First-principles data

1. rhombohedral LiSc₂NbO₆ (space group R3), V_Nb× center, supercell of 40 atoms: r²SCAN+rVV10 total spin moment ms of the cell 5 μ_B, largest local spin magnetic moment μ_spin 0.779 μ_B
2. triclinic Cs₂Ag₂ZrS₃Se (space group P1), Oᵢ× center, supercell of 36 atoms: DD-PBE0 theoretical maximum gap around the Fermi energy 3.651 eV, theoretical ε(lowest unoccupied) − ε(highest occupied) 3.651 eV
3. tetragonal Pd₇ZnAs₂Te₂ (space group I4/mmm): MS-B86bl near-Fermi-level density of states (DOS, window half-width ≈ 0.4 eV) 0.409 states/eV per atom
4. monoclinic Co₂Pt₂NiAl (space group C2/m), (0 1 0) face, thickness t = 3.7 Å: r2SCAN meta-GGA work function 4.82 eV